Calculations on Zr$_{Al}$–Hf$_{Al}$ in 2H-aluminum nitride (charge 0, spin 1, about Cs symmetry, nucleus: N with 2 Al at 1.82 Å, 1 Hf at 2.10 Å and 1 Zr at 2.11 Å, 2.11 Å from the atom with the most spin) with r²SCAN on HSE06 geometries (remark: the ground state is unsure; in a test radical the isotropic part was over 25% off the all-electron value) yield an isotropic ¹⁴N hyperfine coupling a of 0.37 MHz and an axial ¹⁴N hyperfine coupling b (A∥ = a + 2b) of -1.16 MHz. Calculations on the band of the rock of CH3 bonded to N (the lower in wavenumber of 2 such; one mode per cell) at the reacting site after the step (O)2Hf(NEtMe)2* + H2O → (O)2Hf(NEtMe)(OH)* + HNEtMe (earlier: Hf(NEtMe)4 binds at O-H and loses NEtMe as HNEtMe, then the grafted group loses NEtMe as HNEtMe to another O-H) on amorphous SiO$_{2}$ with a surface OH density of 4.1 nm⁻² (simulation cell of 1.5 nm²) with r²SCAN+rVV10 (remark: one small patch, and a learned potential made the glass; the product may have lower forms) yield a share of the named motion in the band of 73 %. Calculations on the reaction CH3NCH* → CH3NC* + H* on Ni(111) with r²SCAN+rVV10//rev-vdW-DF2 (remark: not checked against measurements) yield a reaction energy (each species adsorbed separately) of -0.06 eV. With DFT (r2SCAN), we obtain for a freestanding 0.8-nm-thick (100)-oriented thin film of copper dialuminide (CuAl$_{2}$) (space group I4/mcm) ([001] transport at 300 K, 8-atomic-layer slab with two Al-terminated surfaces, each cleaved 1.09 Å above the underlying Al layer, top side carrying an ordered N adlayer of 3.5 × 10¹⁴ atoms/cm², from projections onto atom-centered spheres) (remark: partly reconstructed from the ideal cut) a share of the ballistic conductance (layer 6 from the top, Cu) of 24.6 %, a share of the ballistic conductance (layer 7 from the top, Al) of 11.4 % and a share of the ballistic conductance (layer 8 from the top, Al) of 8.8 %. Calculations on Zr$_{Hf}$–Al$_{Hf}$ in monoclinic hafnium oxide (space group P2$_{1}$/c) (0 charge state, S = 1/2, symmetry close to C1) with PBEsol on HSE06 geometries (remark: a lower, rearranged state exists) yield a net spin on all the Al atoms of -0.01 electrons, a net spin on all the Hf atoms of -0.03 electrons, a net spin on all the O atoms of 1.04 electrons and a net spin on all the Zr atoms of 0.00 electrons. With PBEsol on HSE06 geometries, we obtain for the point defect Nb$_{C}$ in cubic diamond (carbon) (charge 0, spin 1/2, about D2d symmetry, nucleus: C with 4 C at 1.54 to 1.56 Å, 2.95 Å from the atom with the most spin, mean of 8 alike) an isotropic ¹³C hyperfine coupling a of 3.03 MHz, an axial ¹³C hyperfine coupling b (A∥ = a + 2b) of 0.64 MHz and a net spin on the atom (in its Voronoi cell) of 0.005 electrons. With a collision-limit estimate on CCSD(T)//PBE0-D3(BJ), we obtain for the gas-phase reaction PtBr3 → PtBr2 + Br (remark: not checked against measurements; spin-orbit coupling is treated only roughly; the program warned about an electronic state) a log10 of an upper bound on the high-pressure rate constant in s⁻¹ (200 °C) of -1.4, a log10 of an upper bound on the high-pressure rate constant in s⁻¹ (300 °C) of 1.5 and a log10 of an upper bound on the high-pressure rate constant in s⁻¹ (400 °C) of 3.5. Calculations on a Si atom (bonded to 3 C at 2.13 to 2.18 Å and 3 Si at 2.49 to 2.56 Å; 1.2 Å from the defect's centre; 3.4 Å into the 4H-SiC from the interface at the Si face (0001) of 4H-SiC) at a C vacancy (charge -2; 3.8 Å into the 4H-SiC from the interface at the Si face (0001) of 4H-SiC) in a stack of SiO$_{2}$ on the (0001) and (000-1) surfaces of 4H-SiC with HSE06 ΔSCF (remark: atoms' shifts narrowly missed their lab check; one small model of the interface; the frozen core made Si's shifts 12% too large in test molecules) yield a core-level Si 2p binding-energy shift (relative to the same atom without the defect) of -1.34 eV. With r²SCAN+rVV10, we obtain for amorphous InGaZnO$_{4}$ with 7.7 S-for-O substitutions per nm² on its originally clean surface (cell area 1.16 nm²) (remark: a rebuilt layer, which a real surface needn't reach; one patch of a glass that a learned potential made; the slab may be too thin) a mean Bader charge before the modification (surface Ga bonded to 1 S of the added atoms) of 1.91 e, a mean Bader charge after the modification (surface Ga bonded to 1 S of the added atoms) of 1.77 e, a mean length of the intact back bonds to O before the modification (surface Ga bonded to 1 S of the added atoms) of 1.868 Å and a mean length of the intact back bonds to O after the modification (surface Ga bonded to 1 S of the added atoms) of 1.885 Å. Calculations on the reaction Si-O + HCl → Si-Cl + H-O of one molecule with one Si-O bond in Al$_{2}$SiO$_{5}$ in the amorphous state (at one 1.6 Å bond of the attacked SiO4 unit, selected for low transition-state energy, the leaving O bridging 1 Si and 1 Al at an angle of 115°) with PBE0-D3(BJ) on r²SCAN+rVV10 geometries (remark: a learned potential made the glass) yield a computed gap of the cell at Γ (before the molecule comes) of 6.62 eV. Calculations on the reaction Ir(hfac)(CO)2(g) + 9/2 CH3CH2OH(g) → Ir(s) + 9/2 CH3CHO(g) + 3/2 C2H2(g) + 4 CO(g) + 1/2 H2(g) + 6 HF(g) (hfac: hexafluoroacetylacetonate) with CCSD(T) with measured sublimation enthalpies yield a reaction enthalpy at 298 K of 4.85 eV. With TASK, we obtain for Ga_Si near the SiO$_{2}$/Al$_{0.25}$Ga$_{0.75}$N polar-face interfaces (1.8 Å inside a-SiO$_{2}$, from interface 1, the metal face (0001) of Al$_{0.25}$Ga$_{0.75}$N against SiO$_{2}$, at a 4-fold O-coordinated site) (remark: one site in one model; involves a charge at which the stack's own anions bond to each other; the same calculation in HSE06 missed its lab check) an effective correlation energy U (charge 0) of 0.47 eV. Calculations on an O atom (neighbours Zn at 1.89 Å (which has 4 O), Zn at 1.91 Å (4 O), In at 2.13 Å (6 O)) in amorphous mixed oxide of indium, gallium and zinc in the atomic proportions 1:1:2 (melt-quench model no. 8, without defects, 1 eV smearing, energy calibration from the experimental ZnO peak position) with r²SCAN with half a core hole (remark: not checked against measurements; a learned potential made the glass) yield a peak cross-section of the O K-edge absorption (1st of 2 peaks) of 0.93 Mb and a peak cross-section of the O K-edge absorption (2nd of 2 peaks) of 1.28 Mb. With PBEsol ΔSCF on HSE06 geometries, we obtain for an O atom (bonded to 2 Ga at 1.78 to 1.95 Å and 1 Al at 1.94 Å; 3.9 Å from the defect's centre; 0.8 Å into the amorphous InGaZnO4 from the interface) at an O vacancy with added 2 H (charge +2; 1.7 Å into the amorphous InGaZnO4 from the interface) in a stack of amorphous Al2O3 on amorphous InGaZnO4 (remark: atoms' shifts narrowly missed their lab check; one small model of the interface) a core-level O 1s binding-energy shift (relative to the mean line inside the amorphous InGaZnO4 without the defect) of 0.58 eV, an initial-state part of the O 1s shift (relative to the mean line inside the amorphous InGaZnO4 without the defect) of 0.03 eV and a final-state (screening) part of the O 1s shift (relative to the mean line inside the amorphous InGaZnO4 without the defect) of 0.55 eV. With binary-encounter-Bethe (BEB) theory on G0W0 levels//ωB97X-D3(BJ), we obtain for gaseous SeH(NCO) (name: hydrido(isocyanato)selenium) (remark: not checked against measurements) a total electron-impact ionization cross section at 70 eV of 8.97 Å², a total electron-impact ionization cross section at 100 eV of 8.81 Å², a total electron-impact ionization cross section at 200 eV of 7.10 Å², a total electron-impact ionization cross section at 500 eV of 4.22 Å² and a total electron-impact ionization cross section at 1000 eV of 2.57 Å². With hybrid DFT (HSE06), we obtain for a Ga vacancy near the interface of SiO2 on GaN(1-100) (3.4 Å into the GaN from interface 2, at a site bonded to 4 N) (remark: one site in one model; the defect moves or rebonds away from this site; not converged with the cell's size; this method missed its lab check) an effective correlation energy U (charge +3) of 0.78 eV.